Simulation summary

formula, symmetry, method, formation energy per atom [eV/atom]
Bi4PO4Br, "C2/m, no. 12", PBE+D3, -0.77